First-principles data

According to PET-OMat-S (machine-learned potential), the Sc-Nb-Al compound ScNbAl$_{4}$ (#216) (remark: without LO-TO splitting) has a highest-frequency Γ mode without LO–TO splitting of 512 cm⁻¹.